Simulation summary

1. clean W(110), reaction SiMe2(C2H4CF3)(NMe2) → C7H15F3NSi* + H* (by C-H scission; SiMe2(C2H4CF3)(NMe2) = (dimethylamino)dimethyl(3,3,3-trifluoropropyl)silane), 1.13 nm² cell: optB88-vdW//r2SCAN+rVV10 (remark: not checked against measurements) annealed-surface reaction energy, separated reactants to adsorbed products -2.06 eV
2. a-Al2O3 with a surface OH coverage of 7.2 per nm², reaction Mo(CO)6 → Mo(CO)5* + CO at a full inhibitor layer of trichloro(propyl)silane (bound by Si(nPr)Cl3 + H* → SiC3H7Cl2* + HCl; 2.7 per nm²), 1.11 nm² cell: optB88-vdW//r2SCAN+rVV10 (remark: not checked against measurements; one patch of a glass that a learned potential made; the slab has a lower form) ΔE_rxn (separated reactants → adsorbed products) 2.15 eV, reaction energy to the fully separated products, referenced to the separated reactants 2.39 eV